| compound | symmetry | case | method | remark | result |
|---|---|---|---|---|---|
| ordered Mg0.5Zn0.5IrGa | P-3m1 | - | PBEsol | - | intrinsic resistivity at 300 K 20.8 uOhm cm |
| WRuCu2 | Cmcm | - | HSE06 | - | ΔHf 0.27 eV per atom |
| ScY3Sr2O8 | Pmn21 | - | r2SCAN+D3(BJ)-ATM | - | mean electronic dielectric constant ε∞ 3.949; orientationally averaged refractive index in the long-wavelength limit 1.987 |
| CdZn3Se4 | R3m | +2.4% biaxial strain in the (11-20) plane | Stillinger-Weber (force field) | - | volume per atom 24.6 Å3/atom |
| ordered CdSe0.6Te0.4 | R3m | ε = +1.5% along [0001], all other strain components zero | PBEsol | - | lowest zone-center optical phonon frequency (negative if imaginary) 21.56 cm-1 |
| ordered In0.5Al0.5N | P3m1 | +1.5% axial strain in the [0001] direction | PET-OMat-S (machine-learned potential) | - | volume per atom 13.4 Å3/atom |
| ZrAl2Ge | I4/mmm | - | LDA | - | average DOS within approximately ±0.2 eV of the Fermi level 0.408 states/eV per atom; mean Fermi velocity ⟨vF⟩ 5.076 10⁵ m/s |
| Al3PAs2 | I-4m2 | - | GFN1-xTB (tight binding) | - | B0 68 GPa |
| Hf2ZrPt3Zn3 | Amm2 | - | r2SCAN | - | ΔHf -0.89 eV per atom |
| ordered LiSn0.5Ge0.5As | P1 | - | MACE-MPA-0 (machine-learned potential) | without LO-TO splitting | highest phonon wavenumber at q = 0 (without LO–TO splitting) 326 cm-1 |
| ordered Al0.25Ga0.75SF | P3m1 | - | PET-MAD-S 1.6+D3(BJ) (machine-learned potential) | - | volume per atom 19.0 Å3/atom |
| Al4BP4Sb | R3m | at 3 GPa | HSE06 | - | theoretical band-gap energy 0.00 eV |
| AlNiGe | F-43m | +2.4% axial strain in the [110] direction | SevenNet-l3i5 (machine-learned potential) | without LO-TO splitting | highest phonon wavenumber at q = 0 (without LO–TO splitting) 281 cm-1 |
| ordered Ba2Mg0.5Cd0.5Bi2 | Cm | - | vdW-DF-cx | - | theoretical band-gap energy 0.20 eV |
| Hg5SSe4 | I-4 | - | vdW-DF-cx | doubtful: it includes the strain energy of another functional's geometry | ΔHf -0.26 eV per atom |
| B3AlP2Sb2 | P3m1 | - | MACE-MPA-0 (machine-learned potential) | doubtful: it relaxed to a cell whose proportions differ from the given one's by over 8% | lowest zone-center optical phonon frequency (negative if imaginary) 50.20 cm-1 |
| MoPt2 | Fd-3m | - | PBEsol | - | direction-averaged ρλ 26.04 10⁻¹⁶ Ω m² |
| AuRu2Y3 | P4/mmm | +3% axial strain in the [100] direction | LDA | - | volume per atom 19.7 Å3/atom |
| AuCaSrSb | F-43m | - | PBEsol | - | B0 47 GPa |
| Mo7Nb | I4/mmm | - | r2SCAN | - | volume per atom 15.9 Å3/atom |
| AlInO2 | I4mm | -1% uniaxial strain along [110] | LDA | - | theoretical minimum vertical band gap 2.457 eV |
| MgZnCdSeTe2 | C2 | - | PET-OMat-S (machine-learned potential) | - | VRH shear modulus G 16.78 GPa; Young's modulus E in the Hill approximation 44.14 GPa; Γ-point frequency of the computational cell's topmost phonon branch 264.7 cm-1; energy of mixing ΔE_mix (reference states: MgZn2SeTe2 and MgCd2SeTe2, both in space group Imm2) 0.485 meV atom⁻¹; Voigt-Reuss-Hill Poisson ratio ν_VRH 0.315; polycrystalline longitudinal elastic wave velocity vl 3.601 km s⁻¹ |
| ordered Zn0.25Hg0.75Se | I-42m | - | Stillinger-Weber (force field) | - | lowest zone-center optical phonon frequency (negative if imaginary) 67.67 cm-1 |
| IrNa4O4 | C2/m | - | r2SCAN | - | mean distance between the Na site and its first-shell neighbors 2.435 Å |